DFT-r2SCAN predicts that the (101) surface plane of vanadium gallium carbide V₆Ga₂C (I4/mmm) (terminated by V over V₂Ga) has a m_loc of the uppermost V sites of 0.00 μ_B.